Simulation summary

We ran HSE06 on monoclinic NaZrO3 in C2/m and found that its V/N is 13 Å^3/atom. When tetragonal PbTiO3 in P4mm is calculated with r²SCAN, the a-axis lattice constant is 3.868 Å, the unit cell dimension c is 4.355 Å, the crystal density is 7.722 g/cm^3, the avg. NN distance r_NN is 1.995 Å, the smallest first-neighbour distance of oxygen is 1.761 Å and the d_max from O to its first coordination shell is 1.977 Å. Experimentally, PbTiO3 (P4mm) has a = 3.902, c = 4.143 Å (tetragonal perovskite) and a density of 7.96 g/cm³.